Calculated properties

| Compound | Case | Method | Remark | Result |
|---|---|---|---|---|
| NHN on Ru(10-15) | - | r2SCAN+rVV10//rev-vdW-DF2 | the same calculation in rev-vdW-DF2 missed its lab check | formation energy (against NH3(g) and H2(g)) 0.32 eV |
| F on O's site in amorphous Ga-Zn oxide (Ga:Zn = 1:5) | at an O site originally bonded to Ga at 1.84 Å, Zn at 1.96 Å, Zn at 2.06 Å, Zn at 2.15 Å, Fermi level at the conduction band minimum, against ½F2 and ½O2 | HSE06 | a learned potential made the glass; not checked against measurements; one site in one model | formation energy (charge +1) -0.30 eV |
| N on O's site in amorphous In-Zn oxide (In:Zn = 1:3) | at an O site originally bonded to Zn at 1.96 Å, Zn at 1.96 Å, Zn at 2.00 Å, Zn at 2.05 Å, Fermi level at the conduction band minimum, against ½N2 and ½O2 | HISS | a learned potential made the glass; not checked against measurements, and a related check on crystals missed; a single hole may be bound too weakly; one site in one model | formation energy (charge 0) 4.89 eV |
| Cl on O's site in amorphous InGaZnO4 of low density (4.75 g/cm³) | mean over sites, Fermi level at the conduction band minimum, against ½Cl2 and ½O2 | DD-PBE0 | a learned potential made the glass; not checked against measurements | formation energy (charge +1) 2.19 eV |
| cyclo-CCHCHCHCHCH adsorbed on Ni(111) | - | optB88-vdW//rev-vdW-DF2 | the same calculation in rev-vdW-DF2 missed its lab check | formation energy (against CH4(g) and H2(g)) 5.94 eV |
| oxygen interstitial (O_i) in a-In-Ga-Zn-O with In:Ga:Zn = 4:2:3 | mean over sites, Fermi level at the conduction band minimum, against ½O2 | HSE06 | a learned potential made the glass; not checked against measurements, and a related check on crystals missed | formation energy (charge 0) 0.91 eV; formation energy (charge -2) -0.65 eV |
| cyclo[CCCHCHCHCH] adsorbed on Mo/N-terminated β-Mo2N(001) | - | r2SCAN+rVV10//rev-vdW-DF2 | the same calculation in rev-vdW-DF2 missed its lab check | formation energy (against CH4(g) and H2(g)) 5.92 eV |
| Rh(CH2CHCHCH) on Rh(111) | - | r2SCAN+rVV10//rev-vdW-DF2 | the same calculation in rev-vdW-DF2 missed its lab check; the slab's lower magnetic state isn't used | formation energy (against Rh(s), CH4(g) and H2(g)) 4.46 eV |
| F_i in a-In-Ga-O (In:Ga = 2:1) | site of a threefold-coordinated fluoride anion at charge -1, F–In distances of 2.12, 2.29 and 2.38 Å, Fermi energy at the conduction band edge, with respect to ½F2 | HSE06 | a learned potential made the glass; not checked against measurements; one site in one model | formation energy (charge -1) -2.77 eV |
| oxygen interstitial (O_i) in a-In-Ga-Zn-O with In:Ga:Zn = 3:1:1 | at a site where it rests at charge 0 as a peroxide ion, with O bonded to Zn at 2.01 Å, Zn at 2.01 Å, Zn at 2.09 Å, and O bonded to Zn at 1.95 Å, In at 2.42 Å, Zn at 2.46 Å, Fermi level at the conduction band minimum, against ½O2 | HISS | a learned potential made the glass; not checked against measurements, and a related check on crystals missed; a single hole may be bound too weakly; one site in one model | formation energy (charge -1) 0.38 eV |
| cyclo-C(CH2CH3)(SiI2)CHCHCHCH adsorbed on the Ni/Si-terminated NiSi(111) surface | - | RPBE//rev-vdW-DF2 | the same calculation in rev-vdW-DF2 missed its lab check | formation energy (against CH4(g), SiH4(g), HI(g) and H2(g)) 6.41 eV |
| substitutional Cl on the O site in amorphous Ga-Zn-O (Ga:Zn = 5:1) | O site, pre-defect bonds 1.90/1.92 Å to Ga and 2.01/2.12 Å to Zn, E_F = E_C, vs. ½Cl2 and ½O2 | DD-PBE0 | a learned potential made the glass; not checked against measurements; one site in one model | formation energy (charge +1) 3.94 eV; formation energy (charge -1) 3.16 eV |